Simulation summary

compound, symmetry, method, result
LiNdCl4, I41/a, r2SCAN+rVV10, density 3.44 g/cm³; energy above competing phases 20 meV/atom
Hf₇N₈, R3̄m, r2SCAN+rVV10, volume 11.8 Å³/atom
LiSrZnAlO4, I-4, DFT-r2SCAN, density 4.38 g/cm³; energy above competing phases 25 meV/atom; cohesive energy 5.10 eV/atom
magnesium indium selenide (MgIn₂Se₄), I4̄, "HSE06 with spin-orbit coupling where it matters, at 300 K", density-of-states mass of the holes in HSE06 1.61 mₑ